DFT results

Zn3MoN4 (space group Pmn21) by r²SCAN+D4 -> density 6.02 g/cm³, energy above competing phases -124 meV/atom
tetragonal silver gallium sulfide by derived from AMSET without the carriers' screening of phonons (r²SCAN's bands fitted to HSE06's, with spin-orbit coupling), and from the phonons' Boltzmann equation (r²SCAN) -> peak figure of merit with holes at 600 K for the lattice scaled from 300 K 0.75